| crystal | system | functional | remark | thermochemical threshold energy at 0 K [eV] |
|---|---|---|---|---|
| the gas-phase dissociative ionization e⁻ + GaMe2(OEt) → GaMe2⁺ + OEt + 2 e⁻ | - | r2SCAN-D4//ωB97X-D3(BJ) | not checked against measurements; a structure keeps a stray imaginary mode | 9.84 |
| gas-phase dissociative ionization e⁻ + ZrCl4(SMe2) → ZrCl3(SMe2) + Cl⁺ + 2 e⁻ | - | ωB97M-V//ωB97X-D3(BJ) | not checked against measurements | 17.68 |
| the gas-phase dissociative ionization e⁻ + GeF(dmamp) → GeF + dmamp⁺ (rearranged) + 2 e⁻ | dmamp: 1-dimethylamino-2-methyl-2-propoxo | B2GP-PLYP-D3(BJ)//ωB97X-D3(BJ) | not checked against measurements | 9.47 |
| Br-atom loss on electron ionization of gaseous IrO2Br (products: IrO2⁺ + Br + 2 e⁻) | - | r2SCAN-D4//ωB97X-D3(BJ) | not checked against measurements | 13.73 |
| gas-phase reaction e + PdS → S⁺ + Pd + 2e | - | B2GP-PLYP-D3(BJ)//ωB97X-D3(BJ) | not checked against measurements | 12.99 |
| the gas-phase dissociative electron attachment e⁻ + Co(MeCp)(CO)2 → Co(CO)2⁻ + MeCp | - | B2GP-PLYP-D3(BJ)//ωB97X-D3(BJ) | not checked against measurements; the double hybrid and the other functionals disagree; a ground state's spin is unsure | 4.32 |
| gas-phase ion-pair formation e⁻ + GaH(OMe) → Ga(OMe)⁺ + H⁻ + e⁻ | - | PBE0-D3(BJ)//ωB97X-D3(BJ) | not checked against measurements | 9.30 |
| the gas-phase dissociative electron attachment e⁻ + HC3N → C2H + CN⁻ | parent molecule: cyanoacetylene | B2GP-PLYP-D3(BJ)//ωB97X-D3(BJ) | not checked against measurements | 2.86 |
| dissociative electron attachment to gas-phase SiHFI2 yielding H⁻ and SiFI2 | - | r2SCAN-D4//ωB97X-D3(BJ) | not checked against measurements | 2.83 |
| gas-phase ion-pair formation e⁻ + c-C4F8 → c-C4F7⁺ + F⁻ + e⁻ | parent molecule: octafluorocyclobutane | ωB97M-V//ωB97X-D3(BJ) | not checked against measurements | 11.59 |
| gas-phase dissociative ionization e⁻ + ZnMe(OCH2CF3) → Zn(OCH2CF3)⁺ (rearranged) + CH3 + 2 e⁻ | - | B2GP-PLYP-D3(BJ)//ωB97X-D3(BJ) | not checked against measurements | 11.50 |
| gas-phase dissociative ionization e⁻ + SiMe3(O2CH) → SiMe2(O2CH)⁺ + CH3 + 2 e⁻ | - | ωB97M-V//ωB97X-D3(BJ) | not checked against measurements | 9.60 |
| O⁻ + IrOCl2⁺ ion-pair channel of gas-phase IrO2Cl2 under electron impact | - | PBE0-D3(BJ)//ωB97X-D3(BJ) | not checked against measurements | 11.41 |
| gas-phase dissociative electron attachment e⁻ + nPrCHO → nPr + HCO⁻ | parent molecule: butanal | r2SCAN-D4//ωB97X-D3(BJ) | not checked against measurements | 3.05 |
| electron-induced dipolar dissociation (DD) of an isolated Mg(OH) molecule into Mg⁺ and [OH]⁻ | - | CCSD(T)//ωB97X-D3(BJ) | not checked against measurements | 8.96 |
| gas-phase dissociative ionization e⁻ + InH(OMe) → InH⁺ + OCH3 + 2 e⁻ | - | PBE0-D3(BJ)//ωB97X-D3(BJ) | not checked against measurements | 9.65 |
| the gas-phase dissociative electron attachment e⁻ + SiH2(SiMe3) → SiH2⁻ + SiMe3 | - | PBE0-D3(BJ)//ωB97X-D3(BJ) | not checked against measurements | 1.47 |
| Se(SiH3)⁻ formation by electron attachment to gas-phase Se(SiH3)Cl with loss of a neutral chlorine atom | - | CCSD(T)//ωB97X-D3(BJ) | not checked against measurements | -0.16 |
| SiH3⁻ formation from Te(SiH3)Cl by gas-phase DEA with loss of neutral TeCl | - | B2GP-PLYP-D3(BJ)//ωB97X-D3(BJ) | not checked against measurements | 1.28 |
| gas-phase ion-pair formation e⁻ + MoOCl(OMe) → MoCl(OMe)⁺ + O⁻ + e⁻ | - | B2GP-PLYP-D3(BJ)//ωB97X-D3(BJ) | not checked against measurements | 12.85 |
| gas-phase dissociative electron attachment e⁻ + BMe2I → BMeI + CH3⁻ | - | ωB97M-V//ωB97X-D3(BJ) | not checked against measurements | 4.48 |
| the gas-phase dissociative ionization e⁻ + WCl2Br2 → WCl2Br + Br⁺ + 2 e⁻ | - | r2SCAN-D4//ωB97X-D3(BJ) | not checked against measurements | 15.26 |
| the gas-phase dissociative ionization e⁻ + NClBr → NBr⁺ + Cl + 2 e⁻ | - | PBE0-D3(BJ)//ωB97X-D3(BJ) | not checked against measurements | 12.74 |
| dissociative electron attachment to gas-phase SiCl(OH) yielding Cl⁻ and Si(OH) | - | ωB97M-V//ωB97X-D3(BJ) | not checked against measurements | 1.16 |
| F⁺ fragment ion production via e⁻ + TiF2(NH3) → TiF(NH3) + F⁺ + 2e⁻ in the gas phase | - | CCSD(T)//ωB97X-D3(BJ) | not checked against measurements; a ground state's spin is unsure | 24.21 |
| gas-phase dissociative electron attachment e⁻ + TaO(OMe) → Ta(OMe) + O⁻ | - | B2GP-PLYP-D3(BJ)//ωB97X-D3(BJ) | not checked against measurements; spin-contaminated | 6.94 |
| gas-phase dissociative ionization e⁻ + SiI(OMe)2 → Si(OMe)2⁺ + I + 2 e⁻ | - | B2GP-PLYP-D3(BJ)//ωB97X-D3(BJ) | not checked against measurements | 9.78 |
| dissociative electron attachment to gas-phase TeOBr yielding Br⁻ and TeO | - | ωB97M-V//ωB97X-D3(BJ) | not checked against measurements | -1.27 |
| CH2F⁻ formation by electron attachment to gas-phase CH3F with loss of a neutral hydrogen atom | - | CCSD(T)//ωB97X-D3(BJ) | not checked against measurements | 4.10 |
| Br⁻ + SnCl2Br⁺ ion-pair channel of gas-phase SnCl2Br2 under electron impact | - | CCSD(T)//ωB97X-D3(BJ) | not checked against measurements | 8.25 |
| Br-atom loss on electron ionization of gaseous OsBr2 (products: OsBr⁺ + Br + 2 e⁻) | - | PBE0-D3(BJ)//ωB97X-D3(BJ) | not checked against measurements; includes a large, rough spin-orbit shift | 11.90 |
| gas-phase dissociative electron attachment e⁻ + ReO2(OMe) → ReO(OMe)⁻ + O | - | B2GP-PLYP-D3(BJ)//ωB97X-D3(BJ) | not checked against measurements | 5.53 |